Formula & Symmetry & Case & Functional & Remark & Isotropic HFCC for ¹³C [MHz] & ¹³C anisotropic hyperfine parameter b (A∥ = a + 2b) [MHz] & Spin density integrated over the atom's Voronoi cell [electrons] \\
\hline
4H-SiC & - & defect pair of magnesium substituting for silicon and vanadium substituting for silicon, 4H polytype, charge +1, spin 1, on the hexagonal site of Si and the quasi-cubic site of Si, about Cs symmetry, nucleus: C with 4 Si at 1.88 to 1.90 Å, 2.9 Å from the atom with the most spin, mean of 2 alike & PBEsol on HSE06 geometries & - & 3.47 & 3.02 & 0.060 \\
C & Fd-3m & Be(C)–H(i), charge 0, spin 1/2, about Cs symmetry, nucleus: C with 4 C at 1.53 to 1.55 Å, 2.42 Å from the atom with the most spin, mean of 2 alike & PBEsol on HSE06 geometries & probably depends on the cell's size & 8.84 & 3.91 & 0.027 \\